First-principles data

- SnO [Pbcm]: rev-vdW-DF2 Γ-point frequency of the computational cell's topmost phonon branch 447.0 1/cm
- SnS [Imm2], -2.4% biaxial strain in the (010) plane: optB88-vdW Γ-point frequency of the computational cell's topmost phonon branch 107.1 1/cm, strain energy Es 14.57 meV atom⁻¹, avg. in-plane stress (+ = tension) -4.033 GPa
- ordered Sn0.75Ge0.25Se [Imma, No. 74]: MACE-MPA-0 (machine-learned potential) Γ-point frequency of the computational cell's topmost phonon branch 183.9 1/cm
- α-MgCl2 [R-3m]: rVV10 Γ-point frequency of the computational cell's topmost phonon branch 347.6 1/cm